DFT results

| formula | space group | system | theory | remark | result |
|---|---|---|---|---|---|
| rhombohedral Pb2CdSnS4 | R-3m | - | DFT (PBEsol) | doubtful: the gap is so narrow that the bands may be inverted | hole effective mass mh* harmonically averaged over directions 0.255 m₀ |
| tetragonal In2BiP | P-4m2 | - | DFT (PBEsol) | - | stiffness matrix element C44 19.92 GPa; VRH Poisson's ratio 0.333; longitudinal sound velocity vl (polycrystalline) 3.373 km/s; polycrystalline transverse sound velocity 1.688 km/s; elastic Debye temperature θD 179.1 K |
| cubic Mo3Pd | Pm-3n | lattice parameters set to Nb3Pd values | DFT (PBEsol) | - | density of states within about 0.2 eV of the Fermi energy 1.174 states/eV per atom; GH 52.92 GPa; aggregate Young's modulus Y (VRH) 142.4 GPa; stiffness matrix element C11 297.4 GPa; stiffness matrix element C12 82.05 GPa; stiffness matrix element C44 31.47 GPa |
| tetragonal Hf2MnPt9 | P4/mmm | - | SevenNet-l3i5 (machine-learned potential) | - | frequency of the lowest Γ-point optical mode (negative values denote imaginary frequencies) 52.03 cm⁻¹ |
| trigonal ZrVN2 | P3m1 | (0001) plane strained biaxially by +2%, remaining dimensions unchanged | MACE-MPA-0 (machine-learned potential) | - | strain energy per atom 12.83 meV per atom; average in-plane stress (σxx + σyy)/2 (tensile > 0) 9.443 GPa |
| tetragonal Hf2ZrGeO8 | P-42m | - | r2SCAN meta-GGA | - | volume 11 Å3/atom |
| rhombohedral Al6GaP4As3 | R3m | +1.6% (0001) biaxial strain | HSE06 hybrid DFT | - | out-of-plane strain normal to (0001) -0.780 % |
| MgSnS2 | Pmm2 | - | DFT-LDA | doubtful: it includes the strain energy of another functional's geometry | energy relative to the Pmmm ordering 10.97 meV per atom |
| orthorhombic PdAu4 | Immm | - | MS0 | doubtful: it includes the strain energy of another functional's geometry | ΔHf 0.0 eV atom⁻¹ |
| monoclinic AgCu4NiSn2 | Pm | - | r2SCAN meta-GGA | - | volume 15 Å3/atom |
| inverse Heusler Mn2CoSi | - | - | DFT-LDA | doubtful: it includes the strain energy of another functional's geometry | ΔHf -0.3 eV atom⁻¹ |
| orthorhombic SrV2O5 | Pmmn | - | TASK | - | maximum site-projected spin moment 1.083 μ_B |
| NpCuSe2 | P21/c | - | OFR2 | - | net magnetization 1.0 μ_B/atom |
| TaNb4VC3 | Cm | - | mBEEF | - | density of states within about 0.2 eV of the Fermi energy 0.380 states/eV per atom |
| monoclinic Ca2RhZnO6 | C2/m | - | r2SCAN meta-GGA | - | average of the 6 shortest interatomic distances from the Rh site 1.927 Å |
| orthorhombic La2BiTe | Cmme | +1.5% (001) biaxial strain | r2SCAN meta-GGA | - | computed band-gap energy 0.0 eV |